DFT results

## Zr2IBr3 (Pmn21)
r2SCAN+rVV10 results
crystal density: 5.52 g cm⁻³
energy above the convex hull of competing phases: 32 meV per atom
atomization energy per atom: 4.34 eV/atom